Simulation summary

According to HSE, ordered SrRu2GeAs0.5P0.5 (space group Amm2) (remark: doubtful) has an average DOS within approximately ±0.2 eV of the Fermi level of 0.323 states/eV per atom.

According to LDA, CaCd5P4 (space group P-3m1) has an average DOS within approximately ±0.2 eV of the Fermi level of 0.108 states/eV per atom.